Simulation summary

bct tin (space group No. 139) by DFT (PBEsol) → density of states N(E) averaged over approximately EF ± 0.2 eV 0.539 states/eV per atom, mean Fermi velocity ⟨vF⟩ 14.88 10⁵ m/s